DFT results

## AsTe2Y3 (space group #71)
r²SCAN+rVV10 results
elastic constant (C11): 121 GPa
elastic constant (C12): 20.8 GPa
elastic constant (C13): 64.9 GPa
elastic constant (C22): 180 GPa
elastic constant (C23): 26.8 GPa
elastic constant (C33): 112 GPa